Compound	System	Theory	Result
B_Si defect in the first atomic layer of Si-terminated t-MoSi2(112)	optimized geometry has B off its nominal site	rev-vdW-DF2	B height above the topmost atoms of the clean surface -0.98 Å; off-site displacement of B 1.61 Å; minimum B–Si interatomic distance 1.97 Å; Bader charge on B -1.58 e; largest host-lattice atomic displacement u_max 0.56 Å
B penetration TS at Al3Ta(110) (Al-terminated)	B areal density 1.4 × 10¹⁴ cm⁻², lowest-energy subsurface site no deeper than 2.15 Å ↔ lowest-energy site at 2.15–5 Å depth	rev-vdW-DF2	B height above the topmost atoms of the clean surface -4.75 Å; minimum B–Al interatomic distance 1.93 Å; minimum B–Ta interatomic distance 2.17 Å; Bader charge on B -2.27 e
B absorbed interstitially just under the Al-terminated (001) surface of CuAl2 (θ phase)	1.4 × 10¹⁴ B atoms/cm², most stable position down to a depth of 2.15 Å	rev-vdW-DF2	B height above the topmost atoms of the clean surface -1.11 Å; minimum B–Al interatomic distance 2.16 Å; minimum B–Cu interatomic distance 2.25 Å; Bader charge on B -2.45 e
substitutional B on one Si site 3.0 Å below the Si-terminated NiSi2(111) surface	-	rev-vdW-DF2	B height above the topmost atoms of the clean surface -3.22 Å; off-site displacement of B 0.18 Å; minimum B–Ni interatomic distance 2.21 Å; minimum B–Si interatomic distance 2.56 Å; Bader charge on B -0.08 e; largest host-lattice atomic displacement u_max 0.29 Å